Simulation summary

Crystal; Symmetry; Case; Theory; Remark; Surface formation energy [J/m2]; experimental value
Fe₄CoAl₂; R-3m; (10-11) surface plane; r2SCAN; -; 2.29; -
LiSn₂Se₃; Immm; (101) surface plane; r2SCAN+rVV10; -; 0.42; -
ordered BeSn₀.₅Si₀.₅As₂; I-4; (116) surface plane; r2SCAN+rVV10; -; 1.14; -
Y₁₆Mo₁₅SbO₄₈; P-1; (001) surface plane; r2SCAN+U; -; 1.62; -
Zn₇FeTa₁₆N₃₂; P1; (100) surface plane; r2SCAN; -; 1.46; -
wurtzite GaP; P63mc; (11-20) surface; r2SCAN; -; 0.80; GaP (F-43m): surface energy 2 J/m² (single crystal, (111) face, indentation bend fracture)
SrCaMgWO6; Pc; (001) surface; r2SCAN; -; 1.30; -
TiGa4C4; P-3m1; (0001) surface; r2SCAN; -; 0.46; -
ordered Cu₂Cd₀.₅Zn₀.₅SnS₄; P-42m; (110) surface plane; r2SCAN; may be polar; 0.50; -
Zr2Fe3Si; P63/mmc; (20-21) surface; r2SCAN; -; 2.38; -
GdZn; Pm-3m; (210) surface plane; r2SCAN; -; 1.24; -
VMnGa₅; Cmmm; (100) surface plane; r2SCAN; -; 1.17; -
Ag15CuAl16Se8S24; P1; (1-10) surface; r2SCAN; -; 0.57; -
AgHgF₄; I4/mcm; (100) surface plane; r2SCAN; -; 0.39; -
Cu₃AlSe₄; I-42m; (213) surface plane; r2SCAN+rVV10; -; 0.68; -
TiNbTc2; Fm-3m; (221) surface; r2SCAN+rVV10; -; 3.43; -
Ti₆Ni₁₆Si₇ G-phase; -; (111) surface plane, no spin; r2SCAN; -; 2.49; -
atokite (Pd₃Sn); -; (211) surface plane; LDA; -; 1.82; -
Ni2Rh3; C2/m; (110) surface; r2SCAN; -; 2.44; -
K2CuCl5; I4mm; (312) surface; r2SCAN+rVV10; may be polar; 0.27; -
A15 Ti₃Pd; -; (221) surface plane; r2SCAN; -; 2.12; -
Ti2NbMo2; R-3m; (01-15) surface; r2SCAN; -; 2.39; -
praseodymium indate perovskite; -; (120) surface plane; r2SCAN; -; 1.40; -
MnV2O4; Fd-3m; (100) surface; r2SCAN; -; 1.37; -